DFT results

Q: What does WC give for GeSi2O6 in C2?
A: The calculated largest spacing between adjacent energy levels near the Fermi level is 4.554 eV and the calculated occupied-unoccupied gap is 4.554 eV.